We ran rev-vdW-DF2 on the CH3CHCH2/Mo(110) adsorption system and found that its zero-point energy change on adsorption is -0.04 eV, its net Bader charge on the adsorbate is -0.77 e, its work function change on adsorption (one adsorbate per 1.12 nm²) is -0.45 eV and its highest harmonic wavenumber of the adsorbate is 2996 cm-1. We ran rev-vdW-DF2 on CO2(ads) on the mixed Sc–Si termination of ScSi(010) (unit cell edges c < a < b) (remark: the program warned about an electronic state) and found that its zero-point energy change on adsorption is -0.03 eV, its net Bader charge on the adsorbate is -2.30 e, its work function change on adsorption (one adsorbate per 1.16 nm²) is 0.43 eV and its highest harmonic wavenumber of the adsorbate is 1110 cm-1. We ran rev-vdW-DF2 on NH3 on Al-terminated gamma-TiAl(110) and found that its zero-point energy change on adsorption is 0.1 eV, its net Bader charge on the adsorbate is -0.06 e, its work function change on adsorption (one adsorbate per 1.37 nm²) is -0.71 eV and its highest harmonic wavenumber of the adsorbate is 3420 cm-1. When Zn adatom on Ni(111) is calculated with rev-vdW-DF2, the zero-point energy change on adsorption is 0.02 eV, the net Bader charge on the adsorbate is 0.24 e, the work function change on adsorption (one adsorbate per 0.85 nm²) is -0.50 eV and the highest harmonic wavenumber of the adsorbate is 166 cm-1. When C2H2 adsorbed on C49 TiSi2(021) with Si termination (a < c < b setting) is calculated with rev-vdW-DF2, the zero-point energy change on adsorption is 0.11 eV, the net Bader charge on the adsorbate is -1.55 e, the work function change on adsorption (one adsorbate per 1.36 nm²) is -0.21 eV and the highest harmonic wavenumber of the adsorbate is 3000 cm-1. When CH3NHCHCH2 adsorbed on Rh(111) is calculated with rev-vdW-DF2, the zero-point energy change on adsorption is 0.06 eV, the net Bader charge on the adsorbate is 0.10 e, the work function change on adsorption (one adsorbate per 1.01 nm²) is -1.24 eV and the highest harmonic wavenumber of the adsorbate is 3313 cm-1. We ran rev-vdW-DF2 on atomic I adsorbed on Mo/N-terminated β-Mo2N(001) and found that its zero-point energy change on adsorption is 0.01 eV, its net Bader charge on the adsorbate is -0.41 e, its work function change on adsorption (one adsorbate per 1.08 nm²) is 0.02 eV and its highest harmonic wavenumber of the adsorbate is 102 cm-1. When the WOF2/W(110) adsorption system is calculated with rev-vdW-DF2, the zero-point energy change on adsorption is 0.02 eV, the net Bader charge on the adsorbate is -0.96 e, the work function change on adsorption (one adsorbate per 1.14 nm²) is 0.64 eV and the highest harmonic wavenumber of the adsorbate is 649 cm-1.